Computed values

formula, case, method, remark, result
3-atom ruthenium cluster supported on bare β-Si₃N₄(0001), "lowest form found, unreacted with the surface", GGA-PBEsol, "the same calculation in r2SCAN+rVV10 missed its lab check; the surface is metastable, as it has a lower form", "−E_form per atom of the adsorbed cluster, relative to isolated adatoms (positive = stable) 0.43 eV; single-atom removal energy, referenced to an isolated adatom on the surface 0.77 eV; energy per atom relative to the bulk metal 1.21 eV; per-atom atomisation energy of the adsorbed cluster into gas-phase atoms, leaving the clean slab 6.56 eV"
a 6-atom Rh cluster on α-cristobalite SiO2(101) with 2.4 OSiMe3 and 2.4 OH per nm², "lowest form found, unreacted with the surface", r2SCAN+rVV10, this method missed its lab check; an atom lies within the surface; may include a change of the surface itself; includes the cost of raising sunken adatoms to the surface; rests on an intact structure that is metastable against reacting with the surface, "−E_form per atom of the adsorbed cluster, relative to isolated adatoms (positive = stable) 1.50 eV; single-atom removal energy, referenced to an isolated adatom on the surface 2.34 eV"
supported Cu3 cluster on the bare (101̄0) facet of ZnO in the wurtzite (B4) structure, "lowest form found, unreacted with the surface", GGA-PBEsol, the same calculation in r2SCAN+rVV10 missed its lab check, "−E_form per atom of the adsorbed cluster, relative to isolated adatoms (positive = stable) 0.81 eV; single-atom removal energy, referenced to an isolated adatom on the surface 1.11 eV; energy per atom relative to the bulk metal 1.34 eV; per-atom atomisation energy of the adsorbed cluster into gas-phase atoms, leaving the clean slab 2.73 eV"
3-atom Ni cluster on bare distorted cubic TaN(100), "lowest form found, unreacted with the surface", GGA-PBEsol, "the same calculation in r2SCAN+rVV10 missed its lab check; a soft, vacancy-free slab, unlike the real crystal", "−E_form per atom of the adsorbed cluster, relative to isolated adatoms (positive = stable) 0.50 eV; single-atom removal energy, referenced to an isolated adatom on the surface 0.66 eV; energy per atom relative to the bulk metal 1.00 eV; per-atom atomisation energy of the adsorbed cluster into gas-phase atoms, leaving the clean slab 4.46 eV"